Simulation summary

Calculations on a two-atom system of uncharged Ca and Nb in free space (head-on impact, CM-frame energies, lowest electronic state obtained) with scalar-relativistic PBE0 (remark: not checked against measurements) yield a r_min at 1000 eV of 0.567 angstrom and a r_min at 3000 eV of 0.3883 angstrom.

With r2SCAN, we obtain for the In_Si–V_Si complex in Si (lowest-energy configuration for each charge state) an Ω_rel at q = 0 of -11.5 Å³, a minimum dE_f/dε over defect orientations for biaxial tensile strain in the (001) plane, charge state 0 of 84 meV/%, a (dE_f/dε_∥)_max over orientations, (001) biaxial strain, tension positive, q = 0 of 97 meV/%, a rate of change of the formation energy with uniaxial-stress tensile strain along [110], q = 0, lowest value over orientations of -17 meV/% and a highest slope of formation energy vs. tensile strain among defect orientations, uniaxial stress along [110], charge 0 of 96 meV/%.

Calculations on the RP-type layered perovskite Sr5Ti4O13 ((001) film at +2% biaxial strain, space group Cmc21, the ideal Ruddlesden-Popper cell's axes a ≤ b) with r2SCAN+rVV10 (remark: not checked against measurements) yield a mean Ti polar displacement along the a axis of 0.092 angstrom, a mean polar off-centring of titanium along the b axis of 0.092 angstrom and an average polar shift of Ti in the c direction of 0.000 angstrom.

With PBEsol ΔSCF on r2SCAN+rVV10 geometries, we obtain for a C atom (in C2H6N; bonded to 3 H and N; one of 2 alike) of the adsorbed product of the step Hf(NMe2)4 → Hf(NMe2)3* + NMe2* on clean (110) surface of tungsten (at a coverage of 0.88/nm²) (remark: its lab check passed, but had no case like this; the product may have lower forms) an E_B(C 1s) (E_F = 0, calibrated to one experimental line) of 285.29 eV.